Within r2SCAN+rVV10, the etch step (*O)2SiF2 + H2O(g) → (*O)SiF2(OH) + *OH (H2O breaking the Si-O back bond) on a-SiO<sub>2</sub> (4.1 F/nm²) (site: Si, initial bonds: F 1.56 Å, F 1.58 Å, O 1.60 Å, O 1.61 Å, bond broken: 1.61 Å, cell area: 1.45 nm²) (remark: one edge is a state of the slab's back; one patch of a glass that a learned potential made; one site of one small amorphous model; the surface is metastable, as it has a lower form) is found to have a vacuum-aligned HOMO level of the starting slab of -8.84 eV and an E<sub>LUMO</sub> − E<sub>vac</sub> of the slab before reaction of -2.35 eV.
The reaction SnH2* → Sn* + H2(g) (elimination from an adsorbed fragment; the group's H leaves with one of its own H atoms) bridging neighbouring atoms of two dimers in one row (Si and Si) on otherwise H-terminated Si(001)-(2×1) (simulation box cross-sectional area: 2.36 nm2) was studied in r2SCAN+rVV10 (remark: its k-points omit Γ, so the gap may be too wide), where its vacuum-referenced highest occupied level of the unreacted slab equals -5.33 eV, its vacuum-referenced LUMO level of the slab prior to the reaction equals -3.37 eV and its energy of the slab's highest occupied state with respect to vacuum after reaction and desorption of any gaseous byproduct equals -4.96 eV.
Within r2SCAN+rVV10, the etch step (*N)2SiF2 + H2S(g) → (*N)SiF2(SH) + *NH (H2S breaking the Si-N back bond; once the site has reacted with 1 HF; the site also has a dative bond to *NH2) on β-Si<sub>3</sub>N<sub>4</sub>(0001) with surface group densities of 6.0 nm⁻² for NH<sub>2</sub> and 6.0 nm⁻² for NH (simulation box with 1.50 nm² in-plane area) is found to have a vacuum-aligned HOMO level of the starting slab of -4.59 eV, an E<sub>LUMO</sub> − E<sub>vac</sub> of the slab before reaction of -0.72 eV and a transition-state shift in the cell's outward dipole moment, referenced to the surface before the step of 0.08 e Å.